Calculated properties

Ge₂Hg₂P₃Sb (C2) | r2SCAN | polycrystalline shear modulus in the Voigt-Reuss-Hill approximation: 33.06 GPa | Young's modulus (Voigt–Reuss–Hill average): 84.83 GPa | ν_H: 0.283 | aggregate compressional wave velocity V_P: 4.113 km s⁻¹ | polycrystalline shear wave velocity: 2.263 km s⁻¹ | elastic Debye temperature θ_D: 258.7 K
Nb₈V (I4/mmm) | SevenNet-0 (machine-learned potential) | polycrystalline shear modulus in the Voigt-Reuss-Hill approximation: 12.56 GPa | Young's modulus (Voigt–Reuss–Hill average): 36.80 GPa | single-crystal elastic constant C11: 208.0 GPa | single-crystal elastic constant C12: 155.1 GPa | single-crystal elastic constant C13: 158.6 GPa | single-crystal elastic constant C33: 217.5 GPa
Ba₂Bi₂O₂STe₂ (C2/m) | HSE12s | polycrystalline shear modulus in the Voigt-Reuss-Hill approximation: 20.85 GPa | Young's modulus (Voigt–Reuss–Hill average): 52.82 GPa | largest normal-mode wavenumber at the simulation cell's Brillouin-zone center: 542.5 1/cm | energy of mixing ΔE_mix (reference states: Ba₂Bi₂O₂S₃ and Ba₂Bi₂O₂Te₃, both in space group C2/m): -12.00 meV atom⁻¹ | ν_H: 0.267 | aggregate compressional wave velocity V_P: 3.155 km s⁻¹
Y2Ag3 (I4/mmm) | SevenNet-0 (machine-learned potential) | polycrystalline shear modulus in the Voigt-Reuss-Hill approximation: 18.96 GPa | Young's modulus (Voigt–Reuss–Hill average): 52.15 GPa | single-crystal elastic constant C11: 84.88 GPa | single-crystal elastic constant C12: 60.34 GPa | single-crystal elastic constant C13: 61.18 GPa | single-crystal elastic constant C33: 91.68 GPa
BaInLiPd (R3m) | PET-MAD-S 1.6 (machine-learned potential) | polycrystalline shear modulus in the Voigt-Reuss-Hill approximation: 12.34 GPa | Young's modulus (Voigt–Reuss–Hill average): 33.23 GPa | single-crystal elastic constant C11: 57.55 GPa | single-crystal elastic constant C12: 27.44 GPa | single-crystal elastic constant C13: 24.00 GPa | single-crystal elastic constant C33: 59.90 GPa
Au₅Ni (P4/mmm) | MACE-MPA-0 (machine-learned potential) | polycrystalline shear modulus in the Voigt-Reuss-Hill approximation: 24.86 GPa | Young's modulus (Voigt–Reuss–Hill average): 70.38 GPa | single-crystal elastic constant C11: 175.9 GPa | single-crystal elastic constant C12: 115.0 GPa | single-crystal elastic constant C13: 130.7 GPa | single-crystal elastic constant C33: 148.5 GPa
CdInSrZn₂ (Imm2) | MACE-MPA-0 (machine-learned potential) | polycrystalline shear modulus in the Voigt-Reuss-Hill approximation: 16.77 GPa | Young's modulus (Voigt–Reuss–Hill average): 43.87 GPa | ν_H: 0.308 | aggregate compressional wave velocity V_P: 3.164 km s⁻¹ | polycrystalline shear wave velocity: 1.667 km s⁻¹ | elastic Debye temperature θ_D: 191.0 K
Hg₃MgSeTe₃ (Pmm2) | PBEsol | polycrystalline shear modulus in the Voigt-Reuss-Hill approximation: 12.69 GPa | Young's modulus (Voigt–Reuss–Hill average): 34.59 GPa | ν_H: 0.363 | aggregate compressional wave velocity V_P: 2.922 km s⁻¹ | polycrystalline shear wave velocity: 1.357 km s⁻¹ | elastic Debye temperature θ_D: 142.2 K